Calculated properties

* Rb2GeClBr3 (space group Immm): PET-OMAD-S (machine-learned potential) lowest ω$_{opt}$(Γ) (< 0 if imaginary) -61.51 cm-1
* In2Si2O7 (space group C2/m), -4.5% biaxial strain in the (010) plane, other dimensions held: AK13 computed E$_g$ (direct) 5.083 eV
* CaHMgP (space group R-3m), (0001) biaxial strain, ε = -1%: TPSS atomic volume 18.4 Å3/atom
* Br$_4$Cl$_2$In$_2$Pd (space group I4/mmm), -0.5% [001] uniaxial strain: DFT (r2SCAN) E$_{strain}$ 0.050 meV per atom, uniaxial stress (+ tensile, − compressive) -0.066 GPa
* CoMoPt (space group Cmmm): DFT (r2SCAN) D(E) averaged from about 0.2 eV below to about 0.2 eV above E$_F$ 1.047 states/eV per atom
* IrMn$_3$ (space group I4/mmm), (001) biaxial strain, ε = -1.2%: DFT-PBEsol lattice parameter along the a axis 3.529 angstrom, unit cell dimension c 14.47 angstrom, crystallographic density D$_x$ 13.16 g cm⁻³, nearest-neighbor distance averaged over all atoms 2.496 angstrom, smallest first-neighbour distance of iridium 2.496 angstrom, longest Ir bond length in the first coordination shell 2.532 angstrom [measured: unstrained IrMn3 (L12 (AuCu3 type), Pm-3m): density 11070 kg/m³]
* TiNb4 (space group I4/m), at 3 GPa: OFR2 D(E) averaged from about 0.2 eV below to about 0.2 eV above E$_F$ 1.556 states/eV per atom
* MnRu (space group Imma): PET-OMat-S (machine-learned potential) atomic volume 13.4 Å3/atom
* YAgO2 (space group R-3m): B3PW91 atomic volume 16.6 Å3/atom
* Al$_3$B$_2$N$_4$P (space group I-4m2): DFT (LDA) ΔE$_f$ -1.34 eV/atom
* CaLaSe2 (space group P4/mmm), -1.5% biaxial strain in the (001) plane: PET-MAD-S 1.6 (machine-learned potential) E$_{strain}$ 7.047 meV per atom, half-trace of the in-plane stress tensor (compression negative) -2.868 GPa
* Al$_2$InP$_2$Sb (space group Cm): AM05 atomic volume 25.0 Å3/atom
* GaIr$_2$Ti (space group Fm-3m): GAM D(E) averaged from about 0.2 eV below to about 0.2 eV above E$_F$ 1.196 states/eV per atom, Fermi velocity averaged over the Fermi surface 2.020 10⁵ m/s
* LaPdSi$_2$ (space group Cmcm): DFT-PBEsol D(E) averaged from about 0.2 eV below to about 0.2 eV above E$_F$ 0.410 states/eV per atom, Hill-averaged shear modulus G$_H$ 56.49 GPa, Young's modulus (Voigt–Reuss–Hill average) 145.9 GPa, Poisson's ratio ν$_H$ in the Hill approximation 0.291, isotropic aggregate V$_P$ 5.413 km s⁻¹, isotropic aggregate V$_S$ 2.939 km s⁻¹
* Al$_4$Fe$_5$Mn (space group P4/mmm): PET-OMat-S (machine-learned potential) atomic volume 11.6 Å3/atom
* C$_5$H$_5$Br$_5$ (space group P2$_1$/c): PET-OMAD-S+D3(BJ) (machine-learned potential) (remark: without LO-TO splitting) highest phonon wavenumber at q = 0 (without LO–TO splitting) 3041 cm-1
* Hg3MgS4 (space group Amm2), +2.4% shear strain between [001] and [010]: HSE12 computed band-gap energy 1.45 eV
* Ti2MoWAg6Al6 (space group Fmmm), -1.2% uniaxial strain along [010]: PET-OMAD-S (machine-learned potential) atomic volume 15.9 Å3/atom
* MgO$_6$Sn$_5$ (space group P4mm), P = 4.5 GPa: rev-vdW-DF2 computed band-gap energy 0.16 eV
* Cd$_3$MnS$_3$Se (space group P4/mmm): DFT (r2SCAN) (remark: not the ground state) atomic volume 20.5 Å3/atom
* Ag$_6$Au$_2$In (space group Immm): DFT (r2SCAN) crystallographic density D$_x$ 12.01 g cm⁻³, nearest-neighbor distance averaged over all atoms 2.881 angstrom, lattice parameter along the a axis 4.223 angstrom, length of lattice vector b 8.656 angstrom, unit cell dimension c 8.747 angstrom, average nearest-neighbor distance at the 12-coordinate Au site 2.925 angstrom
* ordered Ba$_{0.75}$Sr$_{0.25}$Mg (space group P4/mmm), +1.5% [001] uniaxial strain: DFT (LDA) computed band-gap energy 0.00 eV
* In$_2$Mg$_2$Se$_3$Te$_2$ (space group P-3m1), with the lattice vectors of Mg$_2$In$_2$S$_3$Te$_2$: BEEF-vdW m$_h$* (harmonic average over directions) 0.268 m0
* In$_2$Se (space group Pnnm), P = 8 GPa: hybrid DFT (HSE06) computed band-gap energy 0.00 eV